DFT results

amorphous phase of InGaZnO4 (270 K/ps quench), O atom (of a hydroxyl; neighbours Ga at 1.87 Å (which has 4 O), Zn at 2.09 Å (5 O), Ga at 2.29 Å (5 O); H at 0.980 Å; 0.98 Å from the defect) at interstitial H (charge -1; as a hydroxyl; nearest metals Ga at 2.3 Å, Ga at 2.3 Å, Zn at 2.4 Å, Zn at 2.5 Å and In at 3.2 Å); HSE06 ΔSCF on r2SCAN geometries (remark: a learned potential made the glass; metals trap two of the electrons, and in HSE06 such forms are almost never as stable as charge +1; includes a lasting rearrangement of the glass; without the cell's charged background, about 0.2 eV higher per unit of positive charge); ΔBE(O 1s) relative to the O mean in the defect-free film: 1.65 eV
non-crystalline In-Ga oxide of metal composition In:Ga = 1:2, Ga atom (neighbours O at 1.86, 1.87, 1.88 and 1.89 Å; nearest metal Ga at 2.91 Å; 2.47 Å from the defect) at interstitial H (charge +1; as a hydroxyl; nearest metals Ga at 2.5 Å, In at 2.6 Å, In at 2.6 Å, In at 2.9 Å and In at 2.9 Å); HSE06 on r2SCAN geometries (remark: such values missed their lab check; a learned potential made the glass; includes a lasting rearrangement of the glass); ⁷¹Ga C_Q: -7.1 MHz; electric-field-gradient (EFG) asymmetry η: 0.56
product complex for the gas-phase ligand-exchange reaction WOCl4 + Al(CH3)3 → WO(CH3)Cl3 + Al(CH3)2Cl, singlet state; PW6B95-D3(BJ)//ωB97X-D3(BJ) (remark: not checked against measurements); enthalpy relative to the separated reactants at 298 K: -144.9 kJ/mol
a 4-atom In cluster on bare ZrN(100), lowest form found, unreacted with the surface; RPBE (remark: the same calculation in r2SCAN+rVV10 missed its lab check); binding energy per atom relative to isolated adatoms (positive = bound): 0.38 eV; E_(N−1) + E_1 − E_N (adsorbed clusters and isolated adatom): 0.66 eV; per-atom atomization energy of the supported cluster, to free atoms and the bare surface: 1.99 eV; E_2 + E_2 − E_N (adsorbed clusters, N the total number of atoms): 0.40 eV